Calculated properties

## BaYCuTe2S (space group Cmcm), holes
r2SCAN with spin–orbit coupling results
remark: The undoped crystal's own electrons and holes change the coefficient by 10 μV/K or more up to 10¹⁹ per cm³ at 900 K, and the second set's often at heavier doping and lower temperature too. Those values hang on the gap, and on giving electrons and holes the same relaxation time. r2SCAN usually makes a gap too narrow. HSE06 gives these bands a gap of 1.06 eV
S (600 K, doping 1e+18 cm⁻³): 544 μV/K
S (600 K, doping 1e+19 cm⁻³): 354 μV/K
S (600 K, doping 1e+20 cm⁻³): 184 μV/K
S (600 K, doping 1e+21 cm⁻³): 72 μV/K

## Péligot's salt (potassium trioxochlorochromate), conduction-band electrons
HSE06 with spin–orbit coupling results
remark: The electrons are so heavy that they may hop rather than move in bands, which the calculation assumes
S (300 K, doping 1e+18 cm⁻³): -735 μV/K
S (300 K, doping 1e+19 cm⁻³): -537 μV/K
S (300 K, doping 1e+20 cm⁻³): -340 μV/K
S (300 K, doping 1e+21 cm⁻³): -154 μV/K

## GaCr₅Se₈ (space group F4̄3m, cubic)
DFT (r2SCAN) results
Ga RMS displacement per axis at 0 K: 0.043 Å
Cr RMS displacement per axis at 0 K: 0.044 Å
Se RMS displacement per axis at 0 K: 0.041 Å

## KNa2BO3 (space group Pmmn)
DFT (r2SCAN) results
averaged K self-IFC: 40 N/m
averaged Na self-IFC: 75 N/m
averaged B self-IFC: 600 N/m
averaged O self-IFC: 276 N/m